DFT results

monoclinic Mg4ZnCdO6 (magnesium zinc cadmium oxide) (space group C2, #5) (+2% [010] uniaxial strain) was studied in r2SCAN meta-GGA, where its volume equals 10.2 Å³ per atom.